* low-density a-InGaZnO4 model with ρ = 5.53 g·cm⁻³, Zn atom (bonded to 4 O; 3.60 Å from the defect) at an O vacancy holding two H (charge +2; as one H on metal and a hydroxyl; the missing O was bonded to 2 In and 2 Zn; nearest metals In at 1.9 Å, In at 2.1 Å, Zn at 2.4 Å, Zn at 3.1 Å and Ga at 3.6 Å): LAK on r²SCAN geometries (remark: such values missed their lab check; a learned potential made the glass) C_Q(⁶⁷Zn) 35.8 MHz